Simulation summary

We ran DFT-r2SCAN on N at the (11-24)[1-100] symmetric tilt grain boundary in hcp Ru (1.55 solute atoms per nm²) (remark: this method missed its lab check) and found that its E$_{seg}$ at the most stable site (reference: most stable site in bulk Ru, negative = bound) is -1.81 eV.